Simulation summary

- ZnHg3Te4(11-20) [R3m, No. 160], 6.8 Å thick layer: DFT (PBEsol) calculated bandgap energy 0.94 eV
- AlGaHgS3Se [P1, No. 1]: LAK calculated bandgap energy 2.31 eV
- Al3Ir(001) [Cmcm, No. 63], 12.7 Å thick layer: HSE06 hybrid DFT calculated bandgap energy 0.00 eV
- RuBa2O2Se2 [C2/m, No. 12]: HSE12s calculated bandgap energy 1.46 eV
- Na4InBr5, (100) film, about 14 Å thick ({310} on the underlying cubic axes), with Li for the outermost Na: HSE06 hybrid DFT calculated bandgap energy 3.00 eV
- MnRe5Cd2Ge4 [Cmmm]: HSE06 hybrid DFT (remark: not the ground state) calculated bandgap energy 0.00 eV
- In2Al3AgSe8 [P-4, No. 81]: evGW0@r²SCAN calculated bandgap energy 1.89 eV
- Pb4Sr4S4TeSe3 [R3m, No. 160]: LC-ωPBE calculated bandgap energy 6.46 eV
- MoNb6(100) [C2/m, No. 12], 5.1 Å thick layer: HSE06 hybrid DFT calculated bandgap energy 0.00 eV
- Co2NiGe2(11-20) [P-6m2, No. 187], 7.7 Å thick layer: DFT (PBEsol) (remark: not the ground state) calculated bandgap energy 0.00 eV
- AlCo2Ta2Sb(110) [I-42d, No. 122], 10.2 Å thick layer: r2SCAN meta-GGA (remark: doubtful: the gap is so narrow that the bands may be crossed or inverted) calculated bandgap energy 0.03 eV
- AlSb(100) [P4_2/mnm, No. 136], 18.7 Å thick layer: BLYP calculated bandgap energy 0.40 eV [measured: bulk AlSb (zincblende, F-43m): band gap 1.6 eV (0 K)]
- Sn2MoHfSe8 [C2/m, No. 12], sheet, 1-layer slab: DFT (PBEsol) (remark: not the ground state) calculated bandgap energy 0.00 eV
- Mn6CN2 [P-31m], (11-20) surface, 7.1 Å film: HSE06 hybrid DFT calculated bandgap energy 0.00 eV
- Pt3TaMg2(110) [P4/mmm, No. 123], 8.1 Å thick layer: HISS calculated bandgap energy 0.00 eV
- Ca2SrTe3(010) [Immm, No. 71], 9.6 Å thick layer: HSE06 hybrid DFT calculated bandgap energy 2.63 eV